First-principles data

crystal  space group  system  theory  result
GeSi₃  P2/m, No. 10  -  GFN1-xTB (tight binding)  lowest optical phonon frequency at Γ (imaginary shown as negative) 67.77 1/cm
VCo₂PdSi₂  P2₁/m, No. 11  on the lattice of VCo2NiSi2  DFT (PBE)  electronic DOS in a window of about ±0.4 eV centered on the Fermi energy 0.824 states/eV per atom